Simulation summary

When cubic manganese(II) chromite (MnCr2O4) in Fd-3m (ion: Cu, by: interstitial, directions: 1) is calculated with a learned potential (on structures that it relaxed and DFT didn't), the migration barrier for interstitial Cu along the easiest path, by a learned potential is 0.486 eV. When tetragonal Ti2SnO6 in P4_2/mnm (ion: Cu, by: interstitial, directions: 1) is calculated with a learned potential (on structures that it relaxed and DFT didn't), the migration barrier for interstitial Cu along the easiest path, by a learned potential is 0.797 eV. We ran a learned potential (on structures that it relaxed and DFT didn't) on tetragonal CrGeSbO6 in P-42_1m (ion: Cu, by: interstitial, directions: 1) and found that its migration barrier for interstitial Cu along the easiest path, by a learned potential is 1.861 eV. When monoclinic CaNiGe2O6 in C2/c (ion: Cu, by: interstitial, directions: 1) is calculated with a learned potential (on structures that it relaxed and DFT didn't), the migration barrier for interstitial Cu along the easiest path, by a learned potential is 0.59 eV. When orthorhombic Hf2ZrN4 in Cmcm (ion: Cu, by: interstitial, directions: 1) is calculated with a learned potential (on structures that it relaxed and DFT didn't), the migration barrier for interstitial Cu along the easiest path, by a learned potential is 3.12 eV. When tetragonal V2SiO5 in I4_1/amd (ion: Cu, by: interstitial, directions: 1) is calculated with a learned potential (on structures that it relaxed and DFT didn't), the migration barrier for interstitial Cu along the easiest path, by a learned potential is 1.303 eV. We ran a learned potential (on structures that it relaxed and DFT didn't) on InVO4 in Cmcm (ion: Cu, by: interstitial, directions: 1) and found that its migration barrier for interstitial Cu along the easiest path, by a learned potential is 1.349 eV. When triclinic Fe9Ga7O24 in P1 (ion: Cu, by: interstitial, directions: 1) is calculated with a learned potential (on structures that it relaxed and DFT didn't), the migration barrier for interstitial Cu along the easiest path, by a learned potential is 0.569 eV. When Zn3WN4 in Pmn21 (ion: Cu, by: interstitial, directions: 1) is calculated with a learned potential (on structures that it relaxed and DFT didn't), the migration barrier for interstitial Cu along the easiest path, by a learned potential is 0.787 eV. When NiIn2O4 in Imma (ion: Cu, by: interstitial, directions: 1) is calculated with a learned potential (on structures that it relaxed and DFT didn't), the migration barrier for interstitial Cu along the easiest path, by a learned potential is 0.516 eV. When rhombohedral Mg3MoO6 in R-3 (ion: Cu, by: interstitial, directions: 1) is calculated with a learned potential (on structures that it relaxed and DFT didn't), the migration barrier for interstitial Cu along the easiest path, by a learned potential is 0.665 eV. When orthorhombic BaNd2NiO5 in Immm (ion: Cu, by: interstitial, directions: 1) is calculated with a learned potential (on structures that it relaxed and DFT didn't), the migration barrier for interstitial Cu along the easiest path, by a learned potential is 1.793 eV.